First-principles data

ZnIn$_4$As$_4$S (R3m, rhombohedral), same cell size and shape as ZnIn$_4$P$_4$S
functional: PET-OMat-S (machine-learned potential)
minimum optical phonon frequency ω$_{min}$ at the Γ point (imaginary modes negative): 24.23 cm^-1

WAl5 (R32), +2.4% uniaxial strain along [1-100]
functional: DFT (PBEsol)
minimum optical phonon frequency ω$_{min}$ at the Γ point (imaginary modes negative): 145.2 cm^-1

Cs$_2$LiRhF$_6$ (P-3m1, trigonal)
functional: DFT (PBEsol)
minimum optical phonon frequency ω$_{min}$ at the Γ point (imaginary modes negative): 33.07 cm^-1
average high-frequency dielectric constant: 2.546
isotropically averaged refractive index n(λ → ∞): 1.596
optical birefringence (extraordinary minus ordinary): 0.023

Ga2Al2BAs5 (R3m), +0.5% biaxial strain in the (10-10) plane
functional: DFT (r2SCAN)
minimum optical phonon frequency ω$_{min}$ at the Γ point (imaginary modes negative): 47.99 cm^-1

Ir2PtNi (I-4m2), +0.75% biaxial strain in the (001) plane
functional: DFT (PBEsol)
minimum optical phonon frequency ω$_{min}$ at the Γ point (imaginary modes negative): 143.0 cm^-1

orthorhombic nickel germanide (Pnma, orthorhombic), -2% biaxial strain parallel to (001)
functional: MACE-MPA-0 (machine-learned potential)
minimum optical phonon frequency ω$_{min}$ at the Γ point (imaginary modes negative): 94.08 cm^-1

NbRh (P4/mmm, tetragonal), +0.8% biaxial strain parallel to (100)
functional: SevenNet-l3i5 (machine-learned potential)
minimum optical phonon frequency ω$_{min}$ at the Γ point (imaginary modes negative): 82.82 cm^-1

LuScAs$_2$O$_8$ (I-4m2, tetragonal), [001], [100] shear strain component = +3%
functional: DFT (r2SCAN)
minimum optical phonon frequency ω$_{min}$ at the Γ point (imaginary modes negative): 90.97 cm^-1
average high-frequency dielectric constant: 3.644
isotropically averaged refractive index n(λ → ∞): 1.909

La$_2$GaAl$_2$Ge (P-6m2, hexagonal)
functional: SevenNet-0 (machine-learned potential)
minimum optical phonon frequency ω$_{min}$ at the Γ point (imaginary modes negative): 54.24 cm^-1

In2SeI4 (I4/mmm)
functional: DFT (PBEsol)
minimum optical phonon frequency ω$_{min}$ at the Γ point (imaginary modes negative): 26.13 cm^-1

Zr$_2$AgAl (P4/mmm, tetragonal), under uniaxial strain of +1% in the [110] direction
functional: EAM (force field)
minimum optical phonon frequency ω$_{min}$ at the Γ point (imaginary modes negative): 78.56 cm^-1

WTiAl$_{10}$ (P312, trigonal)
functional: PET-OMat-S (machine-learned potential)
minimum optical phonon frequency ω$_{min}$ at the Γ point (imaginary modes negative): 135.3 cm^-1